At the DFT-r2SCAN level, Co2 Ga2 La3 N3 (I4/mmm, No. 139) shows a mean atoms-in-molecules (AIM) basin volume for La of 20.4 Å3, a mean atoms-in-molecules (AIM) basin volume for Co of 14.3 Å3, a mean atoms-in-molecules (AIM) basin volume for Ga of 15.3 Å3 and a mean atoms-in-molecules (AIM) basin volume for N of 15.8 Å3. At the DFT-r2SCAN level, Ba3 In1 O9 Ru2 (P-3m1, No. 164) shows a mean atoms-in-molecules (AIM) basin volume for Ba of 21.2 Å3, a mean atoms-in-molecules (AIM) basin volume for In of 10.7 Å3, a mean atoms-in-molecules (AIM) basin volume for Ru of 10.1 Å3 and a mean atoms-in-molecules (AIM) basin volume for O of 12.1 Å3. At the r2SCAN+rVV10 level, Br2 Hg1 (Cmc2_1, No. 36) shows a mean atoms-in-molecules (AIM) basin volume for Hg of 23.1 Å3 and a mean atoms-in-molecules (AIM) basin volume for Br of 35.4 Å3. According to DFT-r2SCAN, IrInSn (F-43m) has a mean atoms-in-molecules (AIM) basin volume for Ir of 24.9 Å3, a mean atoms-in-molecules (AIM) basin volume for In of 18.4 Å3 and a mean atoms-in-molecules (AIM) basin volume for Sn of 20.6 Å3. According to DFT-r2SCAN, Dy1 Pt2 Si2 (P4/nmm, No. 129) has a mean atoms-in-molecules (AIM) basin volume for Dy of 15.8 Å3, a mean atoms-in-molecules (AIM) basin volume for Pt of 23.5 Å3 and a mean atoms-in-molecules (AIM) basin volume for Si of 11.3 Å3. At the DFT-r2SCAN level, LaAgZnGe2 (I-4m2) shows a mean atoms-in-molecules (AIM) basin volume for La of 23.0 Å3, a mean atoms-in-molecules (AIM) basin volume for Ag of 20.1 Å3, a mean atoms-in-molecules (AIM) basin volume for Zn of 15.7 Å3 and a mean atoms-in-molecules (AIM) basin volume for Ge of 21.6 Å3. According to r2SCAN+rVV10, NaTaOCl4 (C2) has a mean atoms-in-molecules (AIM) basin volume for Na of 10.2 Å3, a mean atoms-in-molecules (AIM) basin volume for Ta of 10.1 Å3, a mean atoms-in-molecules (AIM) basin volume for O of 14.5 Å3 and a mean atoms-in-molecules (AIM) basin volume for Cl of 30.2 Å3. According to DFT-r2SCAN, Pd1 Sc3 Si2 (Pnma, No. 62) has a mean atoms-in-molecules (AIM) basin volume for Sc of 12.1 Å3, a mean atoms-in-molecules (AIM) basin volume for Pd of 22.8 Å3 and a mean atoms-in-molecules (AIM) basin volume for Si of 27.3 Å3. At the DFT-r2SCAN level, B1 Be2 I1 O3 (R-3c, No. 167) shows a mean atoms-in-molecules (AIM) basin volume for Be of 1.6 Å3, a mean atoms-in-molecules (AIM) basin volume for B of 1.6 Å3, a mean atoms-in-molecules (AIM) basin volume for O of 15.4 Å3 and a mean atoms-in-molecules (AIM) basin volume for I of 51.2 Å3. According to DFT-r2SCAN, ordered NiIn0.2Al0.8 (P4/mmm, No. 123) has a mean atoms-in-molecules (AIM) basin volume for Ni of 16.9 Å3, a mean atoms-in-molecules (AIM) basin volume for In of 16.2 Å3 and a mean atoms-in-molecules (AIM) basin volume for Al of 5.9 Å3. At the DFT-r2SCAN level, As4 La2 Mg1 Ni3 (P-4m2, No. 115) shows a mean atoms-in-molecules (AIM) basin volume for La of 21.3 Å3, a mean atoms-in-molecules (AIM) basin volume for Mg of 5.8 Å3, a mean atoms-in-molecules (AIM) basin volume for Ni of 14.2 Å3 and a mean atoms-in-molecules (AIM) basin volume for As of 22.7 Å3. At the DFT-r2SCAN level, Na2SO3 (P-3) shows a mean atoms-in-molecules (AIM) basin volume for Na of 8.4 Å3, a mean atoms-in-molecules (AIM) basin volume for S of 11.9 Å3 and a mean atoms-in-molecules (AIM) basin volume for O of 16.3 Å3.